Mo(110)-(2×1)-O (θ = 1/2, 3-fold hollow sites), surface Mo atom (bonded to 2 O and 10 Mo, and to O of the adsorbate; 1.1 Å below the adsorbate-free surface's top heavy atom; one of 2 alike) beside intact adsorbed MoO2Cl2, adsorption density 0.89 nm⁻² by RPBE ΔSCF on r²SCAN+rVV10 geometries (remark: its lab check passed, but had no case like this; partly dissociated, with a bond stretched by over 18%) -> Mo 3d5/2 BE (vs. E$_F$, one-point calibration to experiment) 228.33 eV, XPS chemical shift of Mo 3d5/2 from the substrate component 0.43 eV